First-principles data

PBEsol+DMFT run on T′-La2CuO4 (space group I4/mmm) finished: largest lasting moment of a d shell in the paramagnet = 0.149 μB, largest instantaneous moment of a d shell = 0.727 μB
PBEsol+DMFT run on (111) L12 TiIr3 surface, film 4.4 angstroms in thickness finished: largest lasting moment of a d shell in the paramagnet = 0.077 μB, largest instantaneous moment of a d shell = 1.556 μB, mass enhancement of the quasiparticles = 1.030
PBEsol+DMFT run on Co2PtTe6 (space group P-31m) finished: largest lasting moment of a d shell in the paramagnet = 0.064 μB, largest instantaneous moment of a d shell = 1.323 μB, mass enhancement of the quasiparticles = 1.096
PBEsol+DMFT run on tetragonal Fe1 Ni1 Pt2 (space group P4/mmm), In at the Ni position, substitution level 1/8 finished: largest lasting moment of a d shell in the paramagnet = 2.829 μB, largest instantaneous moment of a d shell = 2.987 μB